## NaIn₂GaF₆ (Fm3̄m)
DFT-r2SCAN results
average volume per atom: 15 Å³/atom

## ZrTaSnS₆ (P3m1)
r²SCAN+D3(BJ) results
average volume per atom: 22 Å³/atom